Computed values

Zr4CN3 [Amm2, no. 38]
functional: r²SCAN
near-Fermi-level density of states (DOS, window half-width ≈ 0.2 eV): 0.605 states/eV per atom

Rb2TaCl3F [Immm, no. 71]
functional: HSE06
near-Fermi-level density of states (DOS, window half-width ≈ 0.2 eV): 0.511 states/eV per atom

V2S3 [R-3c, no. 167]
functional: PBEsol
near-Fermi-level density of states (DOS, window half-width ≈ 0.2 eV): 0.494 states/eV per atom

NiAg2In [I4/mmm, no. 139], in the AuAg2In lattice
functional: optB86b-vdW
near-Fermi-level density of states (DOS, window half-width ≈ 0.2 eV): 0.529 states/eV per atom
maximum spin magnetic moment on a single atom: 0.000 μB

ZrAgZn [P-6m2, no. 187]
functional: r²SCAN
remark: doubtful
near-Fermi-level density of states (DOS, window half-width ≈ 0.2 eV): 0.605 states/eV per atom

Zr4PdAu [Cmmm]
functional: optPBE-vdW
near-Fermi-level density of states (DOS, window half-width ≈ 0.2 eV): 0.618 states/eV per atom

TiPtSi [P6_3mc, no. 186]
functional: AM05
near-Fermi-level density of states (DOS, window half-width ≈ 0.2 eV): 0.338 states/eV per atom
energy relative to the F-43m phase: -19.29 meV per atom

In2AlP3 [P-3m1, no. 164], under biaxial strain of -3% in the (0001) plane
functional: WC
near-Fermi-level density of states (DOS, window half-width ≈ 0.2 eV): 0.490 states/eV per atom

TiTa2 [I4/mmm]
functional: AM05
near-Fermi-level density of states (DOS, window half-width ≈ 0.2 eV): 1.808 states/eV per atom
⟨v_F⟩: 3.428 10⁵ m/s

TaCu3 [Fm-3m, no. 225]
functional: HISS
near-Fermi-level density of states (DOS, window half-width ≈ 0.2 eV): 0.247 states/eV per atom
⟨v_F⟩: 6.380 10⁵ m/s

Lu2SiSe [R-3m, no. 166]
functional: HSE06
near-Fermi-level density of states (DOS, window half-width ≈ 0.2 eV): 0.133 states/eV per atom

YCo2P2 [I4/mmm, no. 139], under biaxial strain of -1.6% in the (100) plane
functional: PBEsol
near-Fermi-level density of states (DOS, window half-width ≈ 0.2 eV): 0.480 states/eV per atom
near-E_F spin polarization: -0.90 %
maximum spin magnetic moment on a single atom: 0.576 μB
ΔE vs. the undeformed cell: 7.852 meV per atom
average in-plane stress (σ_xx + σ_yy)/2 (tensile > 0): -6.092 GPa

Zr2TiAu [P42/mmc]
functional: PBEsol
near-Fermi-level density of states (DOS, window half-width ≈ 0.2 eV): 1.065 states/eV per atom
VRH shear modulus G: 63.57 GPa
Young's modulus (Voigt–Reuss–Hill average): 164.8 GPa
second-order elastic constant C11: 245.9 GPa
second-order elastic constant C12: 79.29 GPa
second-order elastic constant C13: 75.66 GPa

CaRhZn2 [R3m], on the lattice of CaAgZn2
functional: r²SCAN+SOC
near-Fermi-level density of states (DOS, window half-width ≈ 0.2 eV): 0.522 states/eV per atom
⟨v_F⟩: 4.779 10⁵ m/s

YPtP [P-6m2, no. 187]
functional: LDA
near-Fermi-level density of states (DOS, window half-width ≈ 0.2 eV): 0.389 states/eV per atom
⟨v_F⟩: 5.330 10⁵ m/s

Pd2In3 [P-3m1, no. 164]
functional: optB88-vdW
near-Fermi-level density of states (DOS, window half-width ≈ 0.2 eV): 0.328 states/eV per atom

Ti3In [Pm-3n, no. 223]
functional: revTPSS
near-Fermi-level density of states (DOS, window half-width ≈ 0.2 eV): 1.319 states/eV per atom

Fe2NiPd [Cmmm, no. 65]
functional: PBEsol+SOC
near-Fermi-level density of states (DOS, window half-width ≈ 0.2 eV): 0.619 states/eV per atom
maximum spin magnetic moment on a single atom: 2.713 μB
max. abs. orbital moment on a single atom: 0.060 μB

TaNi2Si2 [I4/mmm, no. 139]
functional: WC
near-Fermi-level density of states (DOS, window half-width ≈ 0.2 eV): 0.493 states/eV per atom

CoCuAl2 [P4/mmm, no. 123], in the TiCuAl2 lattice
functional: WC
near-Fermi-level density of states (DOS, window half-width ≈ 0.2 eV): 0.636 states/eV per atom
⟨v_F⟩: 4.445 10⁵ m/s
near-E_F spin polarization: -19.66 %
maximum spin magnetic moment on a single atom: 0.460 μB

CaScSe2 [R-3m, no. 166], in the CaYSe2 lattice
functional: HSE06
near-Fermi-level density of states (DOS, window half-width ≈ 0.2 eV): 0.444 states/eV per atom
⟨v_F⟩: 5.045 10⁵ m/s

MoPt3 [Pmmn, no. 59]
functional: PBEsol
near-Fermi-level density of states (DOS, window half-width ≈ 0.2 eV): 0.718 states/eV per atom

Mn2P [I4/mcm, no. 140], sheared by +1.2% between the [001] and [110] axes
functional: PBEsol
near-Fermi-level density of states (DOS, window half-width ≈ 0.2 eV): 1.195 states/eV per atom
ΔE vs. the undeformed cell: 0.492 meV per atom
shear component of the stress tensor: 1.230 GPa

Ti3NbAl4 [C2/m]
functional: HSE06
near-Fermi-level density of states (DOS, window half-width ≈ 0.2 eV): 0.491 states/eV per atom

Ba5In [P4/mmm], +2.4% biaxial strain in the (100) plane, other dimensions held
functional: PBEsol
near-Fermi-level density of states (DOS, window half-width ≈ 0.2 eV): 1.505 states/eV per atom
ΔE vs. the undeformed cell: 4.777 meV per atom
average in-plane stress (σ_xx + σ_yy)/2 (tensile > 0): 0.608 GPa

SrPbP [P4/nmm], at 3 GPa
functional: r²SCAN+SOC
near-Fermi-level density of states (DOS, window half-width ≈ 0.2 eV): 0.269 states/eV per atom

Sc3GeTe2 [Immm]
functional: WC
near-Fermi-level density of states (DOS, window half-width ≈ 0.2 eV): 0.423 states/eV per atom

FeMn4Ge3 [P4/mmm, no. 123]
functional: HSE06
near-Fermi-level density of states (DOS, window half-width ≈ 0.2 eV): 0.440 states/eV per atom
near-E_F spin polarization: -44.28 %
maximum spin magnetic moment on a single atom: 4.409 μB

AgCu6Si [P-6m2, no. 187]
functional: r²SCAN
near-Fermi-level density of states (DOS, window half-width ≈ 0.2 eV): 0.275 states/eV per atom

NbVSi [P4/nmm]
functional: WC
near-Fermi-level density of states (DOS, window half-width ≈ 0.2 eV): 0.539 states/eV per atom

MgRh5 [R32, no. 155]
functional: HSE06
near-Fermi-level density of states (DOS, window half-width ≈ 0.2 eV): 0.916 states/eV per atom
VRH shear modulus G: 86.91 GPa
Young's modulus (Voigt–Reuss–Hill average): 231.4 GPa
second-order elastic constant C11: 370.4 GPa
second-order elastic constant C12: 158.2 GPa
second-order elastic constant C13: 150.5 GPa

YScSb2 [R-3m]
functional: rSCAN
near-Fermi-level density of states (DOS, window half-width ≈ 0.2 eV): 0.137 states/eV per atom